Calculated properties

derived from Berry phases for the Born charges (r2SCAN+U) run on Sr4CrV3O12 [Cmmm, No. 65] finished: maximum principal value of the vanadium Born effective charge tensor = 11.17 e